Computed values

C₄NbTa₂W (space group R3m) (+1.5% shear strain between [1-100] and [11-20]) was studied in PBEsol, where its average distance from each atom to its closest neighbor equals 2.191 Å, its shortest bond length from C to its first coordination sphere equals 2.170 Å and its distance from carbon to the furthest atom in its first coordination sphere equals 2.246 Å.

CN₅Ti₆ (space group P3̄m1) was studied in PBE, where its V/N equals 9.7 Å3/atom.